Calculated properties

formula & space group & method & total magnetic moment per atom [μB/atom] \\
\hline
Ga3O6Zr & Pc, #7 & DFT (r2SCAN) & 0.00 \\
InC & C2/m & DFT (r2SCAN) & 0.00 \\